{"formula": "SrO", "sg": "Fm-3m", "case": "(110) surface, 16.4 Å slab, relaxed in the 1×1 cell, cut between atomic planes 1.82 Å apart, with Sr and O outermost on both sides", "xc": "r²SCAN", "remark": "may be a surface state", "depth of the highest filled level below the vacuum level [eV]": 3.28}
{"formula": "magnesium aluminate", "sg": "Fd-3m, #227", "case": "(311) facet, spinel structure, 14.6 Å slab, relaxed in the 1×1 cell, a cut that shares one atomic plane's atoms between the two sides, with O outermost on both sides", "xc": "r²SCAN", "remark": "may depend on the slab's thickness; may be a surface state", "depth of the highest filled level below the vacuum level (the lower of its 2 distinct values) [eV]": 2.78, "depth of the highest filled level below the vacuum level (the higher of its 2 distinct values) [eV]": 6.70}